{"formula": "CaZnO2", "sg": "Cm", "xc": "BLYP", "remark": "doubtful: it includes the strain energy of another functional's geometry", "formation energy from the elements [eV/atom]": -2.47}
{"formula": "La2TeO6", "sg": "R-3", "xc": "MACE-MPA-0 (machine-learned potential)", "formation energy from the elements [eV/atom]": -2.62}
{"formula": "LiGaHf2O6", "sg": "Pmm2", "xc": "PW91", "formation energy from the elements [eV/atom]": -2.56}
{"formula": "Hf2TiC3", "sg": "P-3m1", "xc": "SevenNet-l3i5 (machine-learned potential)", "formation energy from the elements [eV/atom]": -0.94}
{"formula": "InGaPAs", "sg": "Cm", "xc": "DFT-PBEsol", "formation energy from the elements [eV/atom]": -0.26}
{"formula": "InN", "sg": "P63/mmc", "experiment": "InN (wurtzite, P63mc): formation enthalpy -4.6 kcal/mol (298 K)", "xc": "AM05", "remark": "doubtful: it includes the strain energy of another functional's geometry", "formation energy from the elements [eV/atom]": 0.36}
{"formula": "CsCuH2O2", "sg": "C2", "xc": "MACE-MPA-0+D3(BJ) (machine-learned potential)", "formation energy from the elements [eV/atom]": -1.08}
{"formula": "WSeO6", "sg": "P6/mmm", "xc": "DFT (LDA)", "formation energy from the elements [eV/atom]": -1.43}
{"formula": "Pb3SnTi2O9", "sg": "P4mm", "xc": "LAK", "remark": "doubtful: it includes the strain energy of another functional's geometry", "formation energy from the elements [eV/atom]": -2.36}
{"formula": "Na2ThF6", "sg": "P-62m", "xc": "SevenNet-0 (machine-learned potential)", "formation energy from the elements [eV/atom]": -3.53}
{"formula": "BaCaPd4As4", "sg": "I4/mmm", "xc": "vdW-DF-C09", "remark": "doubtful: it includes the strain energy of another functional's geometry", "formation energy from the elements [eV/atom]": -0.71}
{"formula": "MgHg2Zn2S5", "sg": "Imm2", "xc": "MACE-MPA-0 (machine-learned potential)", "formation energy from the elements [eV/atom]": -0.65}
{"formula": "ordered Sn0.1Si0.9", "sg": "R3m", "xc": "DFT-PBE", "formation energy from the elements [eV/atom]": 0.07}
{"formula": "TaReS2Se2", "sg": "R3m", "xc": "PBE+D3(BJ)", "formation energy from the elements [eV/atom]": -0.64}
{"formula": "TiTaWN3", "sg": "Pm", "xc": "rev-vdW-DF2", "formation energy from the elements [eV/atom]": -1.36}
{"formula": "ordered Si0.5Ge0.5", "sg": "Imm2", "xc": "r2SCAN+rVV10", "formation energy from the elements [eV/atom]": 0.01}
{"formula": "BaSr2O3", "sg": "P-3m1", "xc": "DFT-r2SCAN", "formation energy from the elements [eV/atom]": -2.93}
{"formula": "IrCoSi4", "sg": "P4/mmm", "xc": "BLYP", "remark": "doubtful: it includes the strain energy of another functional's geometry", "formation energy from the elements [eV/atom]": -0.22}
{"formula": "Pb3Ge2Se5", "sg": "R-3m", "xc": "PET-OMat-S (machine-learned potential)", "formation energy from the elements [eV/atom]": -0.40}
{"formula": "Pb3Ge5", "sg": "P3m1", "xc": "DFT-PBE", "formation energy from the elements [eV/atom]": 0.23}
{"formula": "RuZrTiN3", "sg": "P3m1", "xc": "PET-OMat-S (machine-learned potential)", "formation energy from the elements [eV/atom]": -1.01}
{"formula": "HgZnAsBr", "sg": "R3m", "xc": "DFT (LDA)", "remark": "doubtful: it includes the strain energy of another functional's geometry", "formation energy from the elements [eV/atom]": -0.24}
{"formula": "TiCo2Al2", "sg": "I4/mmm", "xc": "DFT-PBE", "formation energy from the elements [eV/atom]": -0.33}
{"formula": "CoAgSn2", "sg": "P-3m1", "xc": "DFT-PBEsol", "formation energy from the elements [eV/atom]": -0.05}